Calculated properties

Crystal & Space group & Case & Theory & Remark & Result \\
\hline
fluorite-type PtGa2 & Fm-3m & r2SCAN structure & r2SCAN + Boltzmann transport with a constant mean free path & this method missed its lab check & ordinary low-field Hall coefficient R_H at 295 K (negative for electrons) 0.527 ×10⁻¹⁰ m³/C \\
orthorhombic La3Pd4Zn4 & Immm & structure optimized with r2SCAN, axes chosen so that c > b > a & HSE06 + Boltzmann transport with a constant mean free path & the same calculation in r2SCAN missed its lab check & ordinary R_H at 295 K (H ∥ a, low-field limit, negative if electron-like) -2.75 ×10⁻¹⁰ m³/C; ordinary low-field Hall coefficient R_H for B ∥ b at 295 K (negative for electrons) -0.044 ×10⁻¹⁰ m³/C; normal Hall coefficient at 295 K in a weak magnetic field parallel to c (negative for n-type conduction) -1.42 ×10⁻¹⁰ m³/C; 295 K ordinary Hall coeff. (low field, avg. over directions, − for electrons, + for holes) -1.41 ×10⁻¹⁰ m³/C \\